Calculated properties

r2SCAN meta-GGA predicts that the (041) surface of BaPtIn2 (Cmcm) has an E_vac − EF of 3.11 eV. r2SCAN meta-GGA gives monoclinic bismuth iridium oxide (Bi₅Ir₂O₁₂) (C2/m) a bulk modulus B0 of 120 GPa. r2SCAN meta-GGA predicts that orthorhombic intermetallic Mn₃CuAl₄ (Pmmm) has a mean atomic volume of 13.5 Å³ per atom. r2SCAN0 predicts that tetragonal strontium bismuth oxide (Sr₄Bi₂O) (I4mm) has a calculated Eg^dir of 2.47 eV, a mass per unit volume of 5.92 g/cm³ and a decomposition energy ΔEd (compound minus competing phases) of -69 meV atom⁻¹.